DFT results

According to DFT (PBEsol), Nb₃PS₆ [P2₁/m] has a cell volume per atom of 17.4 Å3/atom.